aqueous Si-O scission with HF as the etching species (Si(OSiH3)(OH)2-OSiH3 cluster for SiO2), with 3 extra explicit water molecules and 1 M etchant, via an associative route
functional: ωB97M-V/C-PCM//B3LYP-D4
remark: this method missed its lab check
Gibbs free energy of association of the separated reactants into the reactant complex at 25 °C: 25.0 kJ/mol
ΔG‡(TS1) relative to separated reactants (Si–F formation + 2 H transfers, 25 °C): 63.7 kJ/mol
ΔG for forming the first intermediate, an adduct, from the separate reactants at 25 °C: 49.6 kJ/mol
second-intermediate free energy referenced to the free reactants (adduct, 25 °C): 42.0 kJ/mol
free energy at 25 °C of the third activated complex (cleavage of the Si-O bond) with the separated reactants taken as zero: 43.9 kJ/mol
relative free energy of the product complex (PC) at 25 °C, with the sum of the isolated reactants set to zero: 12.9 kJ/mol

the aqueous cleavage of the Si-Si bond of Si(NH2)3-SiH3 (a cluster model of silicon-rich nitride) by HF, 3 further explicit waters, etchant at 1 mol/L, associative path
functional: ωB97M-V/SMD//B3LYP-D4
remark: this method missed its lab check
Gibbs free energy of association of the separated reactants into the reactant complex at 25 °C: 5.3 kJ/mol
activation free energy from the separated reactants to the first transition state (Si–O bond formation) at 25 °C: 21.3 kJ/mol
ΔG for forming the first intermediate, an adduct, from the separate reactants at 25 °C: -1.1 kJ/mol
Gibbs free energy of TS2 (2 H transfers) relative to the separated reactants at 25 °C: 16.8 kJ/mol
second-intermediate free energy referenced to the free reactants (adduct, 25 °C): -7.1 kJ/mol
ΔG(separated reactants → TS3) at 25 °C with 2 H transfers in TS3: 4.8 kJ/mol

the aqueous cleavage of the Ge-N bond of Ge(OH)3-NHGeH3 (a cluster model of germanium oxynitride) by HF with H3O⁺, 3 further explicit waters, etchant at 1 mol/L, its parts already together, associative path
functional: ωB97M-V/SMD//B3LYP-D4
remark: this method missed its lab check
Gibbs free energy of association of the separated reactants into the reactant complex at 25 °C: -23.1 kJ/mol
ΔG‡(TS1) vs. separated reactants (Ge–F formation + H transfer, 25 °C): -18.5 kJ/mol
G(adduct intermediate) − G(separated reactants) at 25 °C: -52.0 kJ/mol
Gibbs free energy change ΔG on going from the separated reactants to the second TS (Ge–N scission) at 25 °C: 4.3 kJ/mol
relative free energy of the product complex (PC) at 25 °C, with the sum of the isolated reactants set to zero: -67.8 kJ/mol

oxidative reaction of H2O2 with the Si–H bond of the silicon model cluster SiH(SiH3)2–H in aqueous medium, stepwise oxidation mechanism, 3 additional explicit waters, etchant concentration 1 mol/L
functional: ωB97M-V/C-PCM//B3LYP-D4
remark: this method missed its lab check
Gibbs free energy of association of the separated reactants into the reactant complex at 25 °C: 36.2 kJ/mol
G(adduct intermediate) − G(separated reactants) at 25 °C: 118.3 kJ/mol
ΔG(TS2) vs. separated reactants (H–O forming, Si–H and O–O breaking, 25 °C): 148.9 kJ/mol
relative free energy of the product complex (PC) at 25 °C, with the sum of the isolated reactants set to zero: -382.5 kJ/mol

the aqueous cleavage of the Si-C bond of Si(OH)3-CH2SiH3 (a cluster model of SiC or SiCO) by OH⁻, 2 further explicit waters, etchant at 1 mol/L, associative path
functional: PBE0-D3(BJ)/SMD//B3LYP-D4
remark: this method missed its lab check
Gibbs free energy of association of the separated reactants into the reactant complex at 25 °C: -19.4 kJ/mol
activation free energy from the separated reactants to the first transition state (Si–O bond formation) at 25 °C: 42.4 kJ/mol
G(adduct intermediate) − G(separated reactants) at 25 °C: 25.6 kJ/mol
free energy of the second transition state (Si–C bond breaking and hydrogen transfer) relative to the isolated reactants at 25 °C: 82.2 kJ/mol
relative free energy of the product complex (PC) at 25 °C, with the sum of the isolated reactants set to zero: -85.4 kJ/mol

Si–H bond-breaking reaction of SiGe with HF in aqueous media (cluster model: Si(GeH3)(SiH3)(OH)–H), with 3 extra explicit water molecules and 1 M etchant, via an associative route
functional: ωB97M-V/C-PCM//B3LYP-D4
remark: this method missed its lab check
Gibbs free energy of association of the separated reactants into the reactant complex at 25 °C: 25.4 kJ/mol
ΔG‡(TS1) relative to separated reactants (Si–F formation + 2 H transfers, 25 °C): 65.3 kJ/mol
G(adduct intermediate) − G(separated reactants) at 25 °C: 58.0 kJ/mol
G(TS2) − G(separated reactants) for the Si–H bond-breaking and H-transfer step at 25 °C: 74.5 kJ/mol
relative free energy of the product complex (PC) at 25 °C, with the sum of the isolated reactants set to zero: -70.9 kJ/mol

aqueous cleavage of the Ti-N bond of Ti(NH2)3-NHTi(NH2)3 (a cluster model of a nitrogen-rich nitride of Ti) by water, neat H₂O, hydrolytic route, 3 added explicit H₂O
functional: ωB97M-V/SMD//B3LYP-D4
remark: this method missed its lab check; includes the metal's uptake of water; the metal may hold too few waters; forms with a further bridge, which can be much lower, were left out
Gibbs free energy of association of the separated reactants into the reactant complex at 25 °C: -334.5 kJ/mol
free energy barrier to Ti–N bond breaking measured from the isolated reactants at 25 °C: -301.7 kJ/mol
relative free energy of the product complex (PC) at 25 °C, with the sum of the isolated reactants set to zero: -369.9 kJ/mol

aqueous cleavage of the Si-Si bond of SiH(OSiH3)(SiH3)-SiH3 (a cluster model of silicon's native oxide) by water, 3 additional explicit water molecules, pure water, associative mechanism
functional: DLPNO-CCSD(T)/CBS//B3LYP-D4 plus ωB97M-V/SMD solvation
remark: this method missed its lab check
Gibbs free energy of association of the separated reactants into the reactant complex at 25 °C: 26.5 kJ/mol
activation free energy from the separated reactants to the first transition state (Si–O bond formation) at 25 °C: 96.8 kJ/mol
ΔG for forming the first intermediate, an adduct, from the separate reactants at 25 °C: 92.4 kJ/mol
second-intermediate free energy referenced to the free reactants (adduct, 25 °C): 108.8 kJ/mol
Gibbs energy of the third transition state relative to the separated reactants (Si-Si breaks and 2 H transfers, 25 °C): 122.4 kJ/mol
relative free energy of the product complex (PC) at 25 °C, with the sum of the isolated reactants set to zero: -72.8 kJ/mol

aqueous cleavage of the Si-O bond of Si(OH)3-OSi(OH)3 (a cluster model of SiO2) by water (helped by acetic acid), with 3 extra explicit water molecules and 1 M etchant, via an associative route
functional: ωB97M-V/C-PCM//B3LYP-D4
remark: this method missed its lab check
Gibbs free energy of association of the separated reactants into the reactant complex at 25 °C: 7.7 kJ/mol
ΔG‡(TS1) relative to separated reactants (Si–O formation + 2 H transfers, 25 °C): 83.5 kJ/mol
ΔG for forming the first intermediate, an adduct, from the separate reactants at 25 °C: 74.7 kJ/mol
Gibbs free energy of TS2 (2 H transfers) relative to the separated reactants at 25 °C: 90.5 kJ/mol
second-intermediate free energy referenced to the free reactants (adduct, 25 °C): 66.7 kJ/mol
relative free energy of the product complex (PC) at 25 °C, with the sum of the isolated reactants set to zero: 24.8 kJ/mol

Si-Si bond-breaking attack of HF2⁻(aq) on the SiH(SiH3)2-SiH3 cluster model of silicon, with 3 extra explicit water molecules and 1 M etchant, via an associative route
functional: DLPNO-CCSD(T)/CBS//B3LYP-D4 plus ωB97M-V/SMD solvation
remark: this method missed its lab check
Gibbs free energy of association of the separated reactants into the reactant complex at 25 °C: 34.2 kJ/mol
ΔG‡(TS1) relative to separated reactants (Si–F formation + 2 H transfers, 25 °C): 86.5 kJ/mol
G(adduct intermediate) − G(separated reactants) at 25 °C: 79.6 kJ/mol
G_TS2 − ΣG(isolated reactants) at 25 °C (cleavage of the Si–Si bond and transfer of H): 122.7 kJ/mol
relative free energy of the product complex (PC) at 25 °C, with the sum of the isolated reactants set to zero: -38.8 kJ/mol

oxidative reaction of H2O2 with the Si–H bond of Si(GeH3)(SiH3)2–H (a molecular model of SiGe) in aqueous medium, one-step oxidation, [etchant] = 1 M, 3 extra explicit H2O
functional: ωB97M-V/SMD//B3LYP-D4
remark: this method missed its lab check
Gibbs free energy of association of the separated reactants into the reactant complex at 25 °C: 30.6 kJ/mol
relative free energy of the product complex (PC) at 25 °C, with the sum of the isolated reactants set to zero: -377.8 kJ/mol

Ge-H cleavage reaction between F⁻(aq) and the Ge(SiH3)2(OH)-H cluster model of SiGe, with 3 extra explicit water molecules and 1 M etchant, via an associative route
functional: ωB97M-V/C-PCM//B3LYP-D4
remark: this method missed its lab check
Gibbs free energy of association of the separated reactants into the reactant complex at 25 °C: 25.7 kJ/mol
G(adduct intermediate) − G(separated reactants) at 25 °C: 34.8 kJ/mol
ΔG(TS2) vs. separated reactants (Ge-H breaks, 2 H transfers, 25 °C): 134.5 kJ/mol
relative free energy of the product complex (PC) at 25 °C, with the sum of the isolated reactants set to zero: 21.2 kJ/mol